| Crystal | Symmetry | System | Theory | Remark | Result |
|---|---|---|---|---|---|
| Y5P4S | I4/m | - | r²SCAN+rVV10 | 100% if the elements aren't told apart | fractional area of the dominant set of symmetry-equivalent faces on the Wulff polyhedron 67 % |
| Zr2Hf3Si4(001) | P41212 | - | DFT-r2SCAN | - | surface energy 2.1 J m⁻² |
| ZrGeTe4 | Cmc21 | - | r²SCAN+D4 | - | mass per unit volume 6.14 g/cc; energy relative to the most stable decomposition products -28 meV per atom |
| Ga4Au4Sr3 | Immm | - | DFT-r2SCAN | - | elastic shear modulus 21 GPa; E-modulus 56 GPa |
| AgIn3As2Se2 | Fmm2 | - | r²SCAN+rVV10 | - | elastic shear modulus 19 GPa; E-modulus 52 GPa |
| Li8Cd | I4/mmm | (100) surface | DFT-r2SCAN | - | workfunction 2.9 eV |
| ZnCdMg2S4 | I-42m | - | DFT-r2SCAN | - | energy separation to the next conduction band at the CBM 1.12 eV; smallest energy separation to the next band among states near the valence band maximum 0.00 eV; minimum eigenvalue of the hole effective-mass tensor 1.11 m_e; hole effective mass in the heaviest direction 1.27 m_e; abs(Ev↑ − Ev↓) 0.00 eV; energy separation between the highest and second-highest valence bands at the VBM k-point 0.00 eV |
| GaSnO2 | R-3m | - | DFT-r2SCAN | with most of the surface rearranged | elongation of the equilibrium crystal shape 1; flatness of the Wulff polyhedron 1.15; fractional area of the dominant set of symmetry-equivalent faces on the Wulff polyhedron 65 %; average surface energy of the equilibrium crystal shape 0.45 J m⁻²; formation energy E_f of 5 nm NPs -1.472 eV atom⁻¹; sphericity of the Wulff shape 0.88 |
| BiAuSr2 | Fm-3m | - | DFT-r2SCAN | - | energy cost of the most favourable interchange of two atoms of different species 1.46 eV |
| CuTa2 | I4/mcm | - | DFT-PBEsol | - | magnetic moment per atom 0.0 μB per atom |
| Sn3MgSr3 | Pmmn | - | DFT-r2SCAN | - | magnetic moment per atom 0.0 μB per atom |
| (NH4)2C4O6N8·2H2O | P-1 | - | r²SCAN+rVV10 | - | elastic shear modulus 7 GPa; E-modulus 18 GPa |